{"compound": "Li2MgCl4", "space_group": "Cmmm", "method": "BLYP", "remark": "doubtful", "hole effective mass m_h* harmonically averaged over directions [m₀]": 1.567}
{"compound": "MgHgS2", "space_group": "R-3m", "system": "biaxially strained by +1% in the (0001) plane", "method": "PBEsol", "E_strained − E_unstrained [meV per atom]": 1.014, "mean in-plane normal stress in the tension-positive convention [GPa]": 0.669}
{"compound": "ScGaAlN3", "space_group": "I4mm", "system": "under 5 GPa pressure", "method": "HSE06", "computed band gap [eV]": 1.94}
{"compound": "AgCuGa2Se4", "space_group": "I-42m", "method": "r2SCAN", "E_f [eV per atom]": -0.53}
{"compound": "MnSe (manganese selenide)", "space_group": "I-4m2", "method": "r²SCAN+SOC", "net magnetization [μB per atom]": 0.00}
{"compound": "VAu4", "space_group": "C2/m", "method": "HSEsol", "computed band gap [eV]": 0.00}
{"compound": "Hf2MoNi", "space_group": "P4/mmm", "method": "r2SCAN", "remark": "doubtful: differences from other cells or methods may come from unequal k-meshes, smearings or other settings; without LO-TO splitting", "highest-frequency Γ mode without LO–TO splitting [cm-1]": 203}
{"compound": "Te5Se3O16", "space_group": "Pm", "method": "HSE06+D3(BJ)", "remark": "doubtful: the cell isn't fully relaxed", "computed band gap [eV]": 4.52}
{"compound": "SrLaAgSeTe2", "space_group": "Cmcm", "method": "r2SCAN", "m_e* [m₀]": 0.69}
{"compound": "MgCr2SnO6", "space_group": "R3", "method": "MACE-MPA-0 (machine-learned potential)", "minimum optical phonon frequency ω_min at the Γ point (imaginary modes negative) [cm-1]": 186.5}
{"compound": "KYSe2", "space_group": "R-3m", "method": "HSE06", "atomic volume [A^3/atom]": 29.1}
{"compound": "InGa4As4P", "space_group": "Imm2", "method": "r2SCAN", "crystal density [g cm⁻³]": 5.164, "mean nearest-neighbour distance [Å]": 2.454, "cell length a [Å]": 4.033, "unit cell dimension b [Å]": 4.033, "cell length c [Å]": 28.64, "mean bond length between the P site and its 4 nearest neighbours [Å]": 2.406}
{"compound": "Hg4Se3Te", "space_group": "R-3m", "method": "PBEsol", "remark": "doubtful", "DOS within ~0.2 eV of E_F [states/eV per atom]": 0.447}
{"compound": "BiSbS3", "space_group": "Pmn21", "method": "HSE06+D3(BJ)", "computed direct gap E_g,dir [eV]": 1.924}
{"compound": "SnSe2 (tin diselenide)", "space_group": "R-3m", "system": "under 1.5 GPa pressure", "method": "vdW-DF-cx", "minimum optical phonon frequency ω_min at the Γ point (imaginary modes negative) [cm-1]": 107.3}
{"compound": "W5Ag", "space_group": "Cmmm", "method": "MACE-MPA-0 (machine-learned potential)", "remark": "without LO-TO splitting", "highest-frequency Γ mode without LO–TO splitting [cm-1]": 164}
{"compound": "CdZn2SeTe2", "space_group": "Imm2", "method": "r2SCAN", "E_f [eV per atom]": -0.64}
{"compound": "CuInSiGeO6", "space_group": "R3", "method": "r²SCAN+rVV10", "atomic volume [A^3/atom]": 9.3}
{"compound": "Zn2Hg2SeTe3", "space_group": "Pmm2", "method": "N12", "bulk elastic modulus [GPa]": 44}
{"compound": "LiAuTe", "space_group": "F-43m", "method": "mBEEF", "atomic volume [A^3/atom]": 21.2}
{"compound": "HfGe2TiO8", "space_group": "Cmm2", "method": "PBEsol", "atomic volume [A^3/atom]": 10.4}
{"compound": "LaPtTe", "space_group": "P-6m2", "method": "PET-OMat-S (machine-learned potential)", "Hill shear modulus [GPa]": 27.99, "isotropic Young's modulus in the Voigt–Reuss–Hill (VRH) scheme [GPa]": 75.50, "C11 [GPa]": 140.2, "C12 [GPa]": 98.63, "C13 [GPa]": 50.25, "C33 [GPa]": 102.1}
{"compound": "FeGaSi", "space_group": "F-43m", "system": "on the lattice of FeGaGe", "method": "HSE06", "computed band gap [eV]": 0.00}
{"compound": "Al2CO (aluminum monoxycarbide)", "space_group": "P-4m2", "method": "r2SCAN", "remark": "without LO-TO splitting", "highest-frequency Γ mode without LO–TO splitting [cm-1]": 817}